{"formula": "hydroxylated monoclinic HfO2(-111) surface (2.3 terminal OH/nm², 2.3 bridging OH/nm²)", "case": "surface Hf atom (bonded to 6 O, and to O of the adsorbate; 1.6 Å below the adsorbate-free surface's top heavy atom; one of 2 alike) beside the adsorbed product of the step O-H* + Hf(OMe)4 → O-Hf(OMe)3* + MeOH, coverage 0.76 per nm²", "xc": "r2SCAN ΔSCF on r2SCAN+rVV10 geometries", "remark": "its lab check passed, but had no case like this; its calibration, in a metal, may not carry over; the product may have lower forms; less sure for a transition metal in a compound", "core-level Hf 4f7/2 binding energy (from the vacuum level of the adsorbate-free surface, calibrated to one measured line) [eV]": 21.49}
{"formula": "β-Si3N4 (0001) facet functionalized with NH2 at 6.0/nm² and NH at 6.0/nm²", "case": "Hf atom (in C6H16HfN2; bonded to 2 N, and to 3 N of the surface) of the adsorbed product of the step N-H* + N-Hf(NEtMe)3* → (N)2Hf(NEtMe)2* + HNEtMe (earlier: Hf(NEtMe)4 binds at N-H and loses NEtMe as HNEtMe), coverage 0.67 per nm²", "xc": "PBEsol ΔSCF on r2SCAN+rVV10 geometries", "remark": "its lab check passed, but had no case like this; its calibration, in a metal, may not carry over; the product may have lower forms; less sure for a transition metal in a compound", "core-level Hf 4f7/2 binding energy (from the vacuum level of the adsorbate-free surface, calibrated to one measured line) [eV]": 18.93}